Computed values

| crystal | space group | case | theory | remark | result | experimental value |
|---|---|---|---|---|---|---|
| Ti2VO4 | Imma | - | HSEsol | - | net spin moment 0.00 μB/atom | - |
| SrAg9Al2 | I41/amd | - | DFT-r2SCAN | - | net spin moment 0.00 μB/atom | - |
| CaTb3Mn4O12 | Pm, monoclinic | double counting: fixed, kelvin: 600 | r2SCAN+DMFT at 600 K with a fixed double counting, paramagnetic | 4f levels left out; 4f moments left out | paramagnetic DMFT band gap 0.0 eV; max. long-lived local moment mz (DMFT, PM phase) 2.40 μ_B; largest equal-time local moment ⟨m_z²⟩^(1/2) from dynamical mean-field theory (DMFT) 2.66 μ_B | - |
| Cr2Rh5 | C2/c, monoclinic | - | DFT-r2SCAN | - | net spin moment 0.00 μB/atom | - |
| FeRh4Ga5 | P4/mmm, tetragonal | - | PBEsol+DMFT at 600 K with a fixed double counting | - | smaller of the magnetic-ion shares of the valence and conduction band edge states in DMFT, taken as 0 when no gap exists or a wide band sets it 0.00 % | - |
| InSbS4 | P2/m, monoclinic | - | AFQMC on cohesion (against r2SCAN) | - | ΔE_coh (AFQMC − DFT) 0.09 eV per atom | - |
| bismuthinite (Bi2S3) | Pnma, orthorhombic | - | r2SCAN+rVV10 | - | calculated density 6.81 g/cc; decomposition energy ΔEd (compound minus competing phases) -83 meV atom⁻¹; cohesive energy 3.32 eV per atom | density 6.81 g/cm³ (bismuthinite, mineral, from specific gravity), cohesive energy 2.8889 eV per atom (298 K, enthalpy of atomisation at 298.15 K) |
| Hf3InN | Cmcm, orthorhombic | - | DFT-r2SCAN | - | shear modulus of elasticity 84 GPa; Young's modulus of elasticity 212 GPa | - |
| S2N2 | P2_1/c, monoclinic | (010) surface plane | r2SCAN+rVV10 | - | surface energy 0.18 J/m² | - |
| BaCaBiF7 | P2_1/c, monoclinic | (12-1) surface plane | r2SCAN+rVV10 | perhaps lowered by a distortion | surface energy 0.54 J/m² | - |
| Rb2As3 | Fmmm, orthorhombic | - | DFT-r2SCAN | - | formation enthalpy -0.55 eV per atom | - |
| Ba3Al2P4 | Pnma, orthorhombic | - | DFT-r2SCAN | - | bulk modulus 45 GPa | - |
| B2 VFe | - | - | r2SCAN+DMFT at 600 K with a fixed double counting | - | smaller of the magnetic-ion shares of the valence and conduction band edge states in DMFT, taken as 0 when no gap exists or a wide band sets it 0.00 %; site-averaged persistent magnetic moment μ_Fe in DMFT 0.82 μ_B | - |
| Ti3TaIn2C2 | P3m1 | - | DFT-r2SCAN | - | bulk modulus 151 GPa | - |
| AgMg2InTe4 | I-42m, tetragonal | - | DFT-HSE06 | - | calculated electronic band gap 2.06 eV | - |
| ZrB | R-3m, rhombohedral | - | DFT-r2SCAN | - | V/N 13.9 A^3/atom | - |